B3Al2As5 in C2 by PBE+D3(BJ) -> hole effective mass (harmonic mean over directions) 0.234 m₀
InBN2 in Amm2, No. 38 by r2SCAN+rVV10 (remark: doubtful) -> hole effective mass (harmonic mean over directions) 0.347 m₀